Within r2SCAN-D4//ωB97X-D3(BJ), the gas-phase dissociative ionization e⁻ + CoCp(CO)(OH2) → Co(CO)(OH2) + Cp⁺ + 2 e⁻ (remark: not checked against measurements; a ground state's spin is unsure) is found to have a thermodynamic threshold energy at 0 K of 11.13 eV. Within r2SCAN-D4//ωB97X-D3(BJ), the gas-phase dissociative electron attachment e⁻ + BMe2(Me-amd) → BMe(Me-amd) + CH3⁻ (Me-amd: N,N'-dimethylacetamidinato) (remark: not checked against measurements) is found to have a thermodynamic threshold energy at 0 K of 3.28 eV. the gas-phase dissociative electron attachment e⁻ + V(NtBu)I3 → VI3⁻ + NtBu was studied in B2GP-PLYP-D3(BJ)//ωB97X-D3(BJ) (remark: not checked against measurements; the double hybrid and the other functionals disagree), where its thermodynamic threshold energy at 0 K equals 2.47 eV. Within ωB97M-V//ωB97X-D3(BJ), the NbF₄⁺ channel of electron-impact ionization of gaseous Nb(CHMe2)F₄, with loss of a neutral isopropyl radical and 2 e⁻ outgoing (remark: not checked against measurements) is found to have a thermodynamic threshold energy at 0 K of 10.31 eV. the gas-phase dissociative ionization e⁻ + TePh2 → TePh⁺ + Ph + 2 e⁻ was studied in r2SCAN-D4//ωB97X-D3(BJ) (remark: not checked against measurements), where its thermodynamic threshold energy at 0 K equals 10.27 eV. the gas-phase dissociative electron attachment e⁻ + La(OAc)3 → La(OAc)2⁻ + OAc was studied in ωB97M-V//ωB97X-D3(BJ) (remark: not checked against measurements), where its thermodynamic threshold energy at 0 K equals 5.73 eV. Within B2GP-PLYP-D3(BJ)//ωB97X-D3(BJ), the gas-phase dissociative electron attachment e⁻ + Ga(OH)(Me-amd)2 → Ga(OH)(Me-amd) + Me-amd⁻ (Me-amd: N,N'-dimethylacetamidinato) (remark: not checked against measurements) is found to have a thermodynamic threshold energy at 0 K of 2.12 eV. Within CCSD(T)//ωB97X-D3(BJ), the gas-phase ion-pair formation e⁻ + CuCl(py) → Cu(py)⁺ + Cl⁻ + e⁻ (py: pyridine) (remark: not checked against measurements) is found to have a thermodynamic threshold energy at 0 K of 6.98 eV. the electron-impact appearance of Cl⁺ from gaseous MoO₂Cl₂(thf), with neutral MoO₂Cl(thf) and 2 e⁻ as co-products (thf: tetrahydrofuran) was studied in ωB97M-V//ωB97X-D3(BJ) (remark: not checked against measurements), where its thermodynamic threshold energy at 0 K equals 16.25 eV. Within B2GP-PLYP-D3(BJ)//ωB97X-D3(BJ), the gas-phase dissociative ionization e⁻ + Sc(NH2)(OiPr)2 → Sc(NH2)(OiPr)⁺ + OiPr + 2 e⁻ (remark: not checked against measurements) is found to have a thermodynamic threshold energy at 0 K of 10.81 eV. the gas-phase dissociative electron attachment e⁻ + LaCl2(OEt) → LaCl2 + OEt⁻ was studied in r2SCAN-D4//ωB97X-D3(BJ) (remark: not checked against measurements), where its thermodynamic threshold energy at 0 K equals 3.22 eV. the gas-phase dissociative electron attachment e⁻ + PMe2(tBu) → PMe(tBu)⁻ + CH3 was studied in B2GP-PLYP-D3(BJ)//ωB97X-D3(BJ) (remark: not checked against measurements), where its thermodynamic threshold energy at 0 K equals 2.30 eV. Within r2SCAN-D4//ωB97X-D3(BJ), the electron-induced gas-phase heterolytic cleavage of SeH(NiPr₂) to SeH⁻ and NiPr₂⁺ with rearrangement of the cation (remark: not checked against measurements) is found to have a thermodynamic threshold energy at 0 K of 4.34 eV. Within r2SCAN-D4//ωB97X-D3(BJ), the gas-phase dissociative electron attachment e⁻ + W(CO)4(PMe3) → W(CO)3(PMe3)⁻ + CO (remark: not checked against measurements) is found to have a thermodynamic threshold energy at 0 K of 0.73 eV. the gas-phase electron-impact dissociative ionization SeH(NiPr₂) + e⁻ → NiPr₂⁺ (rearranged) + SeH + 2e⁻ was studied in ωB97M-V//ωB97X-D3(BJ) (remark: not checked against measurements), where its thermodynamic threshold energy at 0 K equals 6.49 eV. Within B2GP-PLYP-D3(BJ)//ωB97X-D3(BJ), the gas-phase dissociative ionization e⁻ + Hf(OMe)4(OMe2) → Hf(OMe)3(OMe2)⁺ + OCH3 + 2 e⁻ (remark: not checked against measurements) is found to have a thermodynamic threshold energy at 0 K of 9.16 eV. Within B2GP-PLYP-D3(BJ)//ωB97X-D3(BJ), the gas-phase ion-pair formation e⁻ + ZrPh(OMe)3 → Zr(OMe)3⁺ + Ph⁻ + e⁻ (remark: not checked against measurements) is found to have a thermodynamic threshold energy at 0 K of 8.38 eV. the gas-phase ion-pair formation e⁻ + WO2(NMe2)2 → WO2(NMe2)⁻ + NMe2⁺ (rearranged) + e⁻ was studied in r2SCAN-D4//ωB97X-D3(BJ) (remark: not checked against measurements), where its thermodynamic threshold energy at 0 K equals 8.15 eV. the gas-phase dissociative electron attachment e⁻ + PMe2(OiPr) → PMe2⁻ + OiPr was studied in B2GP-PLYP-D3(BJ)//ωB97X-D3(BJ) (remark: not checked against measurements), where its thermodynamic threshold energy at 0 K equals 3.15 eV. the gas-phase ion-pair formation e⁻ + Mo(NMe2)2 → Mo(NMe2)⁻ + NMe2⁺ (rearranged) + e⁻ was studied in r2SCAN-D4//ωB97X-D3(BJ) (remark: not checked against measurements), where its thermodynamic threshold energy at 0 K equals 8.62 eV. Within ωB97M-V//ωB97X-D3(BJ), the gas-phase dissociative electron attachment e⁻ + Ti(C5Me5)H3 → TiH3 + C5Me5⁻ (remark: not checked against measurements) is found to have a thermodynamic threshold energy at 0 K of 2.53 eV. dissociative electron capture by gaseous BCl₂(NiPr₂) to give BCl(NiPr₂)⁻ and atomic chlorine was studied in PBE0-D3(BJ)//ωB97X-D3(BJ) (remark: not checked against measurements), where its thermodynamic threshold energy at 0 K equals 4.63 eV. the gas-phase dissociative electron attachment e⁻ + SnCl3(hfac) → SnCl2(hfac) + Cl⁻ (hfac: hexafluoroacetylacetonato) was studied in PBE0-D3(BJ)//ωB97X-D3(BJ) (remark: not checked against measurements), where its thermodynamic threshold energy at 0 K equals -0.18 eV. the gas-phase dissociative electron attachment e⁻ + GeCl3(OMe) → GeCl2(OMe) + Cl⁻ was studied in CCSD(T)//ωB97X-D3(BJ) (remark: not checked against measurements), where its thermodynamic threshold energy at 0 K equals 0.42 eV.